Computed values

| crystal | symmetry | theory | result | expt. |
|---|---|---|---|---|
| hexagonal NiCuAl$_2$ | P$\bar{6}$m2, #187 | r2SCAN+rVV10 | density of states within about 0.2 eV of the Fermi energy 0.367 states/eV per atom; average Fermi velocity 5.994 10⁵ m/s; unscreened plasma energy averaged over polarisation directions 6.128 eV; unscreened plasma energy in the basal plane 5.419 eV; bare c-axis plasma frequency ω$_p$,c 7.344 eV; direction-averaged ρλ 10.28 10⁻¹⁶ Ω m² | - |
| tetragonal LiGaSe$_2$ | P$\bar{4}$m2, #115 | HSE06 | calculated minimum direct band gap 2.359 eV | LiGaSe2 (Pna21): band gap = 3.34 eV (single crystal, 298 K) |